Simulation summary

crystal	space group	system	functional	result
rhombohedral SnSrS3	R-3c, #167	-	PBEsol+D3	hole eff. mass (directional harmonic avg.) 0.350 mₑ
rhombohedral Ni4CaO8	R-3m, #166	under uniaxial strain of -1.5% in the [0001] direction	PBEsol	lowest zone-center optical phonon frequency (negative if imaginary) 141.6 1/cm
tetragonal In5As4Sb	I-4, #82	applied [001]–[110] shear of +2.4%	r²SCAN	mean NN distance 2.660 Å; shortest Sb nearest-neighbour distance 2.799 Å; maximum first-shell bond length around antimony 2.820 Å
InGa3As2Sb2	Amm2	at 4 GPa	PBEsol	lowest zone-center optical phonon frequency (negative if imaginary) 29.29 1/cm